## AlIBr4 in C2/c
rev-vdW-DF2 results
E_f: -0.73 eV/atom

## MgBi2PbTe5 in P3m1
r²SCAN results
E_f: -0.48 eV/atom

## SnRbCl2F in Cm
r²SCAN results
E_f: -1.96 eV/atom

## Al3Li2O4N in R-3m
r²SCAN results
E_f: -2.66 eV/atom

## BeZnF4 in I4_1/a
r²SCAN results
E_f: -2.97 eV/atom

## Th3Ge2 in P4/mbm
r²SCAN results
E_f: -0.75 eV/atom

## AgLiTe in Pnma
r²SCAN results
E_f: -0.58 eV/atom

## CsZrSCl7 in P1
r2SCAN+rVV10 results
E_f: -1.66 eV/atom

## Nb2OCl7 in Cm
r2SCAN+D4 results
E_f: -1.76 eV/atom

## Zn4MgCaAs4 in P-3m1
r²SCAN results
E_f: -0.62 eV/atom

## AuTlS in Pmma
r2SCAN+rVV10 results
E_f: -0.29 eV/atom

## NiBa7Ge in P-6m2
r²SCAN results
E_f: -0.16 eV/atom

## BeCu2SiSe4 in Pmn2_1
r²SCAN results
E_f: -0.49 eV/atom

## SnLiSb2 in R-3m
r²SCAN results
E_f: -0.07 eV/atom

## In2IrLi in Fm-3m
r²SCAN results
E_f: -0.40 eV/atom

## GaPtMg2 in P6_3/mmc
r²SCAN results
E_f: -0.71 eV/atom

## LiGeCl3 in P6_3
r²SCAN results
E_f: -1.34 eV/atom

## AlZnMgLi in F-43m
GGA-PBEsol results
E_f: -0.03 eV/atom

## Pd6Ca4Ge7 in Im-3m
r²SCAN results
E_f: -0.69 eV/atom

## LiH2SI in Pmma
r2SCAN+D4 results
E_f: -0.65 eV/atom

## CuGa2O4 in P-1
r²SCAN results
E_f: -1.55 eV/atom
measured: CuGa2O4 (Fd-3m): formation enthalpy = -1228 kJ/mol, or -1.8182 eV/atom (298 K)

## AgO in C2/m
r²SCAN results
E_f: -0.13 eV/atom
measured: Ag2O2 (P21/c): formation enthalpy = -5.8 kcal/mol (298 K)

## ErInO3 in P63cm
r²SCAN results
E_f: -2.90 eV/atom

## ULiSiO5 in P2_1/c
r²SCAN results
E_f: -3.13 eV/atom

## TaSc4N5 in I4/m
r²SCAN results
E_f: -2.04 eV/atom

## Na2O2 in P6/m
r2SCAN+rVV10 results
E_f: -1.14 eV/atom
measured: Na2O2 (P-62m): formation enthalpy = -510.9 kJ/mol (298 K)

## MgLi5OF5 in C2/m, non-spin-polarized
r2SCAN+U results
E_f: -3.10 eV/atom

## Ba2Mg2SeS3 in C2/m
r2SCAN+rVV10 results
E_f: -2.01 eV/atom

## scheelite-type NbErO4
r²SCAN results
E_f: -3.49 eV/atom

## CdLuCsSe3 in Cmcm
r2SCAN+rVV10 results
E_f: -1.56 eV/atom

## As4Se4 in P21/c
r2SCAN+rVV10 results
E_f: -0.11 eV/atom
measured: formation enthalpy = -154 kJ/mol (monoclinic, 298.15 K)

## Bi4Nb in P4/mcc
GGA-PBE results
E_f: -0.02 eV/atom